DFT results

crystal & symmetry & functional & remark & energy relative to the ordered I-42m structure [meV per atom] \\
\hline
ordered InAs0.75Sb0.25 & Pmm2 & PET-OMat-S (machine-learned potential) & - & 0.860 \\
ordered Hf0.75Zr0.25O2 & Amm2 & PBEsol0 & doubtful: it includes the strain energy of another functional's geometry & -0.082 \\
Al2BiLaO6 & P4/nbm & DFT-LDA & doubtful: it includes the strain energy of another functional's geometry & 3.813 \\